First-principles data

Task: estimate the r2SCAN meta-GGA result for BaTiO3 (space group C2221).
Answer: net magnetic moment 0.00 μB per atom